Simulation summary

According to HSE06, CsSb$_4$O$_6$I [P6/mmm] has a calculated E$_g$^dir of 3.61 eV.